DFT results

[TASK] interstitial carbon close to the interface of nitridated SiO2 on the polar faces of 4H-SiC, 5.4 Å into the 4H-SiC from interface 2, the C face, (000-1), of 4H-SiC against nitrided SiO2, bonded to 1 C + 2 Si at charge +2, bonded to 4 Si at charge -2 (remark: one site in one model; the defect moves or rebonds away from this site; its depth differs with its charge; the same calculation in HSE06 missed its lab check): effective electron correlation energy, U_eff, of the defect in charge state -1 = 0.17 eV